Computed values

According to r2SCAN+rVV10, a full inhibitor layer of pyridine (bound by pyridine → pyridine*) on wz-CoO(0001) with 5.7 bridging OH nm⁻², as a model of the native oxide on cobalt (1.40 nm² cell, 2.8 molecules per nm²) (remark: this layer may not form) has a slab highest occupied molecular orbital (HOMO) energy, E − E_vac of -2.79 eV and a slab CBM vs. vacuum of -1.80 eV.
According to RPBE, an O vacancy near the interface of amorphous Al2O3 on bixbyite In2O3(001) (7.2 Å into the bixbyite In2O3 from interface 2, total charge 0, reaction: the O vacancy + H2 → 2 H on its cations) (remark: one path at one site in one model; an end point may not be fully relaxed; not checked against measurements) has an ETS relative to neutral site + H2(g) of 2.25 eV and a final-state energy, EFS, with the bare neutral site and H2 in the gas phase as the energy zero of 1.15 eV.
At the RPBE//rev-vdW-DF2 level, OH* → H* + O* on O-precovered Rh(111) (11.9 O atoms/nm²) (1.01 nm² cell) (remark: not checked against measurements) shows an energy of reaction with all species adsorbed separately of 0.64 eV.
At the r2SCAN meta-GGA level, an O atom (bonded to 4 In; 3.74 Å from the defect) at an O vacancy holding one H (charge +1; as H on metal; the missing O was bonded to 1 In and 2 Ga; nearest metals Ga at 1.7 Å, In at 2.2 Å, Ga at 2.4 Å, Ga at 2.7 Å and Ga at 3.5 Å) in a-InGaO (In:Ga = 3:1) (remark: not checked against measurements; a learned potential made the glass; without the cell's charged background, about 0.2 eV higher per unit of positive charge; with the core hole its sign may differ) shows an initial-state oxygen 1s core-electron binding energy minus its mean value in the film without defects of -0.20 eV and an initial-state O 1s core-level binding energy shift relative to the same atom in the defect-free structure of 0.09 eV.
According to r2SCAN+rVV10, the etch step *Ru + *OH + HBr(g) → *Ru-Br + H2O(g) (HBr turning OH into H2O; once the site has reacted with 1 HBr) on Ru(0001), with a quarter layer of O in hcp hollows (2×2) (1.01 nm² cell) (remark: the reference surface relaxed to a lower form; the saddle covers only a later part of the step; the saddle may be that of another motion) has a q_Bader(O, reacting atom) at the TS of -1.19 e, a q_Bader(Br, reacting atom) at the TS of -0.45 e and a q_Bader(H, reacting atom) at the TS of 0.61 e.
At the r2SCAN-D4//PBE0-D3(BJ) level, the gas-phase reaction TaBr5 + SiH4 → TaHBr4 + SiH3Br (remark: not checked against measurements) shows an enthalpy of reaction at 298 K of 36.2 kJ/mol.
At the CCSD(T)//PBE0-D3(BJ) level, the gas-phase reaction Zn(OEt)2 + H2O → Zn(OH)(OEt) + EtOH (remark: not checked against measurements) shows an enthalpy of reaction at 298 K of 2.6 kJ/mol.
According to ωB97X-D3(BJ), the product-side complex on the gas-phase ligand-exchange pathway from RuF5 + AlCl3 to RuClF4 + AlCl2F (quartet) (remark: spin-contaminated) has an integrated spin density on the atoms of reactant 1 of 2.69.
According to rev-vdW-DF2, solid Ga2(C10H22N2O2)(Me)4 (C10H22N2O2 has SMILES CC(C)(C)N([O-])CCN([O-])C(C)(C)C) (molecular crystal, space group C2/c, 2 formula units per primitive cell) has a crystal density of 1.418 g/cm3 and a lattice constant along the unique axis of 7.459 Å.
At the B2GP-PLYP-D3(BJ)//ωB97X-D3(BJ) level, dissociative electron capture by gaseous ReCl2 to give ReCl⁻ and atomic chlorine (remark: not checked against measurements) shows a thermochemical threshold at 0 K of 2.84 eV.
At the r2SCAN+rVV10 level, the etch step (*Si)2(*SiH)SnF + HF(g) → (*Si)(*SiH)SnF2 + *SiH (HF breaking the Sn-Si back bond; Sn in place of the reacting Si atom) on Si(100)-2×1 with the dangling bond of every dimer atom saturated by one H (1.18 nm² cell) shows a Sn-F distance at the transition state (a bond that the reaction forms) of 2.15 Å, a Si-H distance at the transition state (a bond that the reaction forms) of 1.79 Å, a fluorine–hydrogen separation in the transition state for the bond that breaks of 1.20 Å, a tin–silicon separation in the transition state for the bond that breaks of 3.00 Å and a TS imaginary frequency (lower bound) of 908 cm⁻¹.
At the HSE06 hybrid DFT level, N on O's site in amorphous In-Ga-Zn oxide (In:Ga:Zn = 1:1:2) (at an O site originally bonded to Ga at 1.90 Å, Zn at 2.08 Å, In at 2.09 Å, Zn at 2.25 Å, Fermi level at the conduction band minimum, against ½N2 and ½O2) (remark: a learned potential made the glass; not checked against measurements, and a related check on crystals missed; one site in one model) shows a formation energy in charge state +1 of 6.10 eV and a formation energy in charge state -1 of 3.10 eV.
According to r2SCAN ΔSCF on HSE06+D3(BJ) geometries, an O atom (bonded to 3 Hf at 2.06 to 2.11 Å; 1.5 Å into the amorphous HfO2 from the interface) in a stack of amorphous HfO2 film on a monolayer of WS2 (remark: atoms' shifts narrowly missed their lab check; one small model of the interface) has an O 1s binding energy shift relative to the average inside the amorphous HfO2 of -0.15 eV.
At the r2SCAN molecular dynamics level, one impact of a neutral 25 eV Ar atom on pristine W(110) (incident along the normal, on a line that passes 1.57 Å from W at the top and 1.69 Å from W at the top, slab at 0 K, depths below the host's highest atom, negative above it) (remark: one trajectory, not a mean) shows a net potential-energy increase ΔEp after 35 fs of 17.48 eV, a net potential-energy increase ΔEp after 61.9 fs of 9.29 eV, a net potential-energy increase ΔEp after 78.2 fs of 11.21 eV, a net potential-energy increase ΔEp after 91.7 fs of 12.09 eV, a net potential-energy increase ΔEp after 117.5 fs of 12.27 eV and a net potential-energy increase ΔEp after 130.5 fs of 13.74 eV.
According to harmonic transition-state theory on optB88-vdW//rev-vdW-DF2, the reaction Si3H8* → SiH3SiH2SiH2* + H* on Si-terminated MnP-type RhSi(011) (axes b < a < c) (remark: the same calculation in rev-vdW-DF2 missed its lab check on barriers; it probably has a faster way to split; no saddle, as the path falls straight to the products) has a log10 k_fwd (s⁻¹) at 200 °C of 13.0, a log10 k_fwd (s⁻¹) at 300 °C of 13.1, a log10 k_fwd (s⁻¹) at 400 °C of 13.1, a log10 of the backward rate constant in site⁻¹ s⁻¹ at 300 °C and unit coverages of 3.4 and a log₁₀ of the surface reaction probability per collision from the gas phase at 300 °C of 0.0.
According to r2SCAN + a Boltzmann size-effect model, LiAg2Ge (Fm-3m) ((110) top surface, current along [1-10], single crystal with fully diffuse surfaces) (remark: not checked against measurements; its bulk resistivity comes from a calculation that missed its lab check; the phonons aren't converged) has a thin-film resistivity at 295 K and 5 nm thickness of 23.0 micro-ohm cm, a thin-film resistivity at 295 K and 10 nm thickness of 18.2 micro-ohm cm and a thin-film resistivity at 295 K and 20 nm thickness of 15.6 micro-ohm cm.
At the DFT-LDA level, an R-type MoS2 homobilayer with AbA AbA stacking (at +1% biaxial strain, sites lettered from the bottom, anions in capitals) (remark: not checked against measurements) shows a total energy referenced to the AbA BcB-stacked structure of 73.04 meV per unit cell and a vertical separation between the closest atomic planes of neighboring layers of 3.653 Å.
At the transition-state theory on ωB97M-V//r2SCAN+rVV10 level, MoO2Cl2 adsorbed on a full inhibitor layer of pivalic acid (bound by tBuCOOH + OH* → C5H9O2* + H2O; 2.8 per nm²) on amorphous SiO2 with 4.1 OH per nm² (1.45 nm² cell, gas at 10 Pa) (remark: not checked against measurements; one patch of a glass that a learned potential made; the slab has a lower form; with estimated vibrations) shows a log10 θeq of the intact molecule at 400 °C, neglecting reactions of -8.4.
At the r2SCAN+rVV10//rev-vdW-DF2 level, breakdown of CCHC already adsorbed on cobalt (0001) into CHC* and adsorbed C (remark: not checked against measurements) shows an energy of reaction with all species adsorbed separately of 0.18 eV.
According to DD-RSH-CAM, the H interstitial in hexagonal boron nitride (remark: this method missed its lab check) has a (+/-) transition level above the valence band of 3.83 eV and a (+/-) transition level below the conduction band of 2.90 eV.
According to r2SCAN+rVV10, a surface Ir atom (bonded to 9 Ir, and to Cl of the adsorbate; level with the adsorbate-free surface's top heavy atom; one of 6 alike) beside reacted SOCl2 (split into OS (on Ir) and 2 × Cl (on Ir)) on bare Ir(111) surface (coverage 0.98 per nm²) (remark: other products may be lower) has a smallest bonded Ir–Ir distance of 2.65 Å, a maximum bond distance r_max(Ir–Ir) of 2.76 Å and a distance from surface Ir to the bonded Cl atom of the adsorbate of 2.46 Å.
According to rev-vdW-DF2, the reaction Ni(CH2CHCH2)(Cp)* → Ni(CH2CHCH)(Cp)* + H* on Ni(111) (remark: this method puts whole depositions too far uphill) has an energy of reaction with all species adsorbed separately of -1.61 eV.
According to PBE0-D3(BJ)//ωB97X-D3(BJ), the gas-phase dissociation CHI2 → CHI + I (remark: not checked against measurements; a ground state's spin is unsure) has a bond dissociation energy D_0 of 2.75 eV.
According to transition-state theory on RPBE//r2SCAN+rVV10, the etch step *CuBr + *Br → CuBr2(g) (the Cu is an adatom, and takes Br from the terrace) on Cu(111) at a terrace loading of 4.6 Br/nm² (0.88 nm² cell) (remark: not checked against measurements; the products lie above the transition state; the saddle may be that of another motion) has a lg(k/s⁻¹) for passage over the barrier at 25 °C of 11.2, a lg(k/s⁻¹) for passage over the barrier at 250 °C of 11.8 and a lg(k/s⁻¹) for passage over the barrier at 600 °C of 12.1.
According to scalar-relativistic r2SCAN, the isolated neutral W–Ir diatomic system (lowest electronic state found, spin-unrestricted) has a Nα − Nβ at R = 1.6 Å of 3, a Nα − Nβ at R = 1.8 Å of 3 and a Nα − Nβ at R = 2 Å of 3.
According to transition-state theory on r2SCAN-D4//PBE0-D3(BJ), the gas-phase reaction Ge(OEt)2 → Ge(OH)(OEt) + C2H4 (remark: not checked against measurements) has a log10 of the HPL rate constant k∞ in s⁻¹ at 200 °C of -13.9, a log10 of the HPL rate constant k∞ in s⁻¹ at 300 °C of -9.1 and a log10 of the HPL rate constant k∞ in s⁻¹ at 400 °C of -5.7.
At the LC-ωPBE-D3(BJ)/SMD//B3LYP-D4 level, the aqueous oxidation of the Ge-Ge bond of Ge(SiH3)2(OH)-GeH3 (a cluster model of SiGe) by peracetic acid (3 further explicit waters, etchant at 1 mol/L, one-step oxidation) (remark: this method missed its lab check) shows a G(reactant complex) − G(separated reactants) at 25 °C of 16.7 kJ/mol, a Gibbs energy of the transition state relative to the separated reactants (3 Ge-O bonds form, Ge-Ge breaks and O-O breaks, 25 °C) of 158.4 kJ/mol and a relative Gibbs energy of the post-reaction complex (25 °C, separated reactants as zero) of -352.4 kJ/mol.
According to r2SCAN-D4//ωB97X-D3(BJ), the gas-phase dissociative ionization e⁻ + Si(CH2Ph)F3 → SiF3 + CH2Ph⁺ + 2 e⁻ (remark: not checked against measurements) has a thermochemical threshold at 0 K of 10.76 eV.
According to r2SCAN with a full core hole, an O atom (neighbours Zn at 2.16 Å (which has 4 O), Zn at 2.27 Å (4 O), In at 2.30 Å (5 O), In at 2.35 Å (6 O), In at 2.40 Å (6 O)) in a-InZnO (In:Zn = 1:1) (defect-free, quenched sample 4, 1 eV broadening, energy scale calibrated to ZnO's measured peak) (remark: not checked against measurements; a learned potential made the glass) has a peak absorption cross section at the oxygen K edge (1st peak out of 2) of 0.88 Mb and an oxygen K-edge photoabsorption cross section at peak 2 of 2 of 1.23 Mb.
According to DFT (PBEsol), monoclinic Hf0.5Zr0.5O2, space group P21/c, doped with manganese (3.12% of cation sites) and containing 1.56% compensating oxygen vacancies (stress-free, one quasi-random Zr16Hf15MnO63 cell) has a direction-averaged clamped-strain static permittivity of 19.3, a smallest principal component of the clamped static dielectric tensor of 16.2, an intermediate principal low-frequency dielectric constant at constant strain, ionic plus electronic of 20.1 and a largest principal static dielectric constant at fixed strain of 21.7.
According to transition-state theory on r2SCAN+rVV10, the reaction [O]* + Mo(CO)6 → [O]Mo(CO)5* + CO at a full inhibitor layer of butanoic acid (bound by nPrCOOH → C4H7O* + O* + ½ H2; 3.9 per nm²) on pristine Mo(110) (1.54 nm² cell, gas at 10 Pa) (remark: not checked against measurements; an unconfirmed saddle; the separated products may be too high; with estimated vibrations) has a log10 of the net rate per site in s⁻¹ at 150 °C, ignoring competing reactions of -16.4, a log10 of the net rate per site in s⁻¹ at 250 °C, ignoring competing reactions of -14.0 and a log10 of the net rate per site in s⁻¹ at 350 °C, ignoring competing reactions of -12.3.
At the r2SCAN+rVV10 level, a freestanding HfO2 thin film with (111) surfaces and 5 cation layers derived from the cubic P-43m structure (at -6% biaxial strain, bare, held to its symmetry) (remark: not checked against measurements; keeps its phase only while its symmetry is held) shows a mean Bader charge of the cations in cation layer 1 from the face the polarization points toward of 2.66 e, a mean Bader charge of the cations in cation layer 2 from the face the polarization points toward of 2.66 e, a mean Bader charge of the cations in cation layer 3 from the face the polarization points toward of 2.66 e, a mean Bader charge of the cations in cation layer 4 from the face the polarization points toward of 2.66 e and a mean Bader charge of the cations in cation layer 5 from the face the polarization points toward of 2.66 e.